DFT results

* orthorhombic Pd5Ag2Cu2Sn3 (Imm2), +1.2% uniaxial strain along [001]: HISS D(E) averaged from about 0.4 eV below to about 0.4 eV above E_F 0.274 states/eV per atom
* trigonal InB7P6As2 (P3m1), +1.6% biaxial strain in the (0001) plane, other dimensions held: SCAN D(E) averaged from about 0.4 eV below to about 0.4 eV above E_F 0.110 states/eV per atom
* Mo2Re2S7Se (P3m1), at 2 GPa: optB88-vdW D(E) averaged from about 0.4 eV below to about 0.4 eV above E_F 0.497 states/eV per atom
* Zr3PdSi3 (C2/m), +4.5% biaxial strain in the (001) plane, other dimensions held: N12 D(E) averaged from about 0.4 eV below to about 0.4 eV above E_F 0.511 states/eV per atom